First-principles data

formula & functional & remark & harmonic ΔG_ads at 200 °C, 10 Pa [eV] & harmonic ΔG_ads at 300 °C, 10 Pa [eV] & harmonic ΔG_ads at 400 °C, 10 Pa [eV] \\
\hline
Mo((CH3)3CN)2(N(CH3)2)2 adsorbed on Mo(110) & optB88-vdW//rev-vdW-DF2 & the same calculation in rev-vdW-DF2 missed its lab check on binding energies & -2.84 & -2.43 & -2.03 \\